First-principles data

Formula & Space group & Functional & Calculated lowest direct bandgap [eV] \\
\hline
PaTlK2Te4 & #121 & HSE & 1.36 \\